Simulation summary

r2SCAN meta-GGA predicts that the CoMn(310) surface (space group Pm-3m, no. 221) has a surface energy of 2.33 J m-2.